Computed values

Ca2AgIn5 (space group I4/mmm), neutral vacancy on the Ca sublattice, 32 atoms per supercell | DFT (r2SCAN) | electronic DOS in a window of about ±0.4 eV centered on the Fermi energy 0.455 states/eV per atom
Nb2Ge (space group I4/mcm) | HSEsol | electronic DOS in a window of about ±0.4 eV centered on the Fermi energy 0.519 states/eV per atom
BaIrGe (space group P213) | rev-vdW-DF2 | electronic DOS in a window of about ±0.4 eV centered on the Fermi energy 0.628 states/eV per atom
TiMo (space group Pmmn) | HISS | electronic DOS in a window of about ±0.4 eV centered on the Fermi energy 0.755 states/eV per atom
Sc4Zr2Al2SiC (space group I4/mmm) | hybrid DFT (HSE06) | electronic DOS in a window of about ±0.4 eV centered on the Fermi energy 0.340 states/eV per atom
La4SbSe2S (space group Fmmm) | N12 | electronic DOS in a window of about ±0.4 eV centered on the Fermi energy 0.880 states/eV per atom
InTeS (space group Cmcm), Bi substitutional on Te, 1 of 12 replaced | hybrid DFT (HSE06) | electronic DOS in a window of about ±0.4 eV centered on the Fermi energy 0.129 states/eV per atom
TiRhCo2 (space group P4/mmm), neutral Ti-on-Rh antisite, 32-atom cell | DFT-PBEsol | electronic DOS in a window of about ±0.4 eV centered on the Fermi energy 1.225 states/eV per atom
B2 CoFe (space group Pm-3m), neutral vacancy on the Co sublattice, 32 atoms per supercell | DFT (r2SCAN) | electronic DOS in a window of about ±0.4 eV centered on the Fermi energy 0.401 states/eV per atom | spin polarisation in the vicinity of the Fermi level -31.70 % | total spin magnetic moment of the cell 74.49 μB | max. atomic spin moment ms 3.073 μB
Sc3P2 (space group Pnma), As substitutional on P (8-fold site), dopant: As, 12.5% | DFT (r2SCAN) | electronic DOS in a window of about ±0.4 eV centered on the Fermi energy 0.683 states/eV per atom
Hf6Ir5Rh (space group P-1) | DFT (LDA) | electronic DOS in a window of about ±0.4 eV centered on the Fermi energy 0.470 states/eV per atom
Co3Sn2Se2 (space group R-3m), Ga substitutional on Sn (8-fold site), 1 of 8 replaced | DFT-PBEsol | electronic DOS in a window of about ±0.4 eV centered on the Fermi energy 0.645 states/eV per atom | spin polarisation in the vicinity of the Fermi level 4.73 % | max. atomic spin moment ms 0.219 μB
Ti6CuGa2 (space group P-62m), neutral vacancy on the Ga sublattice, 27 atoms per supercell | HSE12s | electronic DOS in a window of about ±0.4 eV centered on the Fermi energy 0.900 states/eV per atom
TaTi2C3 (space group P-3m1), P substitutional on C (next to 3 Ta and 3 Ti), 1 of 12 replaced | HISS | electronic DOS in a window of about ±0.4 eV centered on the Fermi energy 0.182 states/eV per atom
Pd2Cu3 (space group C2/m), neutral Cu vacancy (site 1 of 2), 30-atom cell | DFT-PBEsol | electronic DOS in a window of about ±0.4 eV centered on the Fermi energy 0.492 states/eV per atom
W2TiMoTe8 (space group Pmm2), neutral Te antisite on the W site (site 1 of 2), 24 atoms per supercell | rVV10 | electronic DOS in a window of about ±0.4 eV centered on the Fermi energy 0.636 states/eV per atom